Computed values

* a free-standing (101) film of 6 cation layers cut from tetragonal (P42/nmc) ZrO2, indexed on a 3.6 × 3.6 × 5.2 Å cell, bare, doped with 2 Sm for Zr and 1 O vacancy per 45 Å² cell, dopants in the second cation layer: PBEsol on r2SCAN+rVV10 geometries (remark: the same calculation in r2SCAN+rVV10 missed its lab check; the doped film is only metastable with the dopants in the middle) energy of segregation from the centre of the film (negative if favourable) -0.383 eV per Sm